{"compound": "amorphous In-Ga oxide (In:Ga = 1:2)", "system": "Ga atom (bonded to 5 O; 2.99 Å from the defect) at an O vacancy (charge +2; the missing O was bonded to 1 In and 2 Ga; nearest metals Ga at 1.7 Å, Ga at 2.0 Å, In at 2.5 Å, Ga at 3.0 Å and Ga at 3.0 Å)", "method": "HSE06 on r2SCAN geometries", "remark": "such values missed their lab check; a learned potential made the glass", "⁷¹Ga NMR quadrupolar coupling parameter C_Q [MHz]": 9.0}
{"compound": "Ga-Zn-O in the amorphous phase (Ga:Zn at. ratio 5:1)", "system": "Ga atom (bonded to 5 O; 3.38 Å from the defect) at an O vacancy with one H 4.0 Å away (charge +1; as H on metal; the missing O was bonded to 3 Ga; the metals nearest to the vacant site are Ga at 1.7 Å, Ga at 2.1 Å, Ga at 2.4 Å, Ga at 3.0 Å and Ga at 3.4 Å)", "method": "r2SCAN", "remark": "such values missed their lab check; a learned potential made the glass; includes a lasting rearrangement of the glass", "⁷¹Ga NMR quadrupolar coupling parameter C_Q [MHz]": -13.7, "EFG asymmetry parameter η": 0.44}
{"compound": "amorphous mixed oxide of indium, gallium and zinc in the atomic proportions 2:3:1", "system": "Ga atom (bonded to 4 O; 3.60 Å from the defect) at interstitial H (charge +1; as a hydroxyl; nearest metals Ga at 2.4 Å, Ga at 2.6 Å, In at 2.7 Å, Ga at 2.8 Å and Ga at 3.0 Å)", "method": "HSE06 on r2SCAN geometries", "remark": "such values missed their lab check; a learned potential made the glass", "⁷¹Ga NMR quadrupolar coupling parameter C_Q [MHz]": 12.0}
{"compound": "amorphous mixed oxide of indium, gallium and zinc in the atomic proportions 1:1:2", "system": "Ga atom (neighbours O at 1.87, 1.89, 1.91 and 2.17 Å; H at 1.69 Å; nearest metal Zn at 2.93 Å; 1.69 Å from the defect) at an O vacancy with one H 2.4 Å away (charge -1; as H on metal; the missing O was bonded to 1 In, 1 Ga and 2 Zn; the metals nearest to the vacant site are Zn at 1.5 Å, Zn at 1.6 Å, In at 2.0 Å, Ga at 3.0 Å and Ga at 3.6 Å)", "method": "LAK on r2SCAN geometries", "remark": "such values missed their lab check; a learned potential made the glass; it may ionize in a larger cell; metals trap two of the electrons, and in HSE06 such forms are almost never as stable as charge +1; includes a lasting rearrangement of the glass", "⁷¹Ga NMR quadrupolar coupling parameter C_Q [MHz]": 15.4, "EFG asymmetry parameter η": 0.56}